Calculations on BiInSe3 in P21/m with G₀W₀@HSE06 yield a least direct gap by G0W0 from HSE06 of 1.78 eV and an excess of the least direct gap over the band gap by G0W0 from HSE06 of 0.28 eV.
Calculations on orthorhombic Ag$_3$PSe$_4$ in Pmn2$_1$ with r2SCAN yield a volume of 24 Å³/atom.
Calculations on AgMnF6 in P-1 with r2SCAN+U yield a bulk modulus of 34 GPa.
Calculations on Pd5InSi in P4/mmm with r2SCAN yield a shear modulus of 58 GPa and a Young's modulus of 157 GPa.